DFT results

When SrAuAs in P-6m2, hexagonal is calculated with TM, the volume is 24.4 Å³/atom. We ran r²SCAN on TiNb3P4 in Pmm2, orthorhombic and found that its volume is 15.3 Å³/atom. We ran r²SCAN on PtAu3Cu2Al10 in Amm2, orthorhombic and found that its volume is 15.5 Å³/atom. When MoMnIrGe in F-43m, cubic (+2% axial strain in the [001] direction) is calculated with LDA, the volume is 13.4 Å³/atom.